First-principles data

formula	symmetry	theory	mass density [g/cm^3]	decomposition energy (negative if stable) [meV/atom]	cohesive energy [eV/atom]
K$_2$Na(OH)$_3$·6H$_2$O	Cmm2	r²SCAN+rVV10	1.89	9	3.60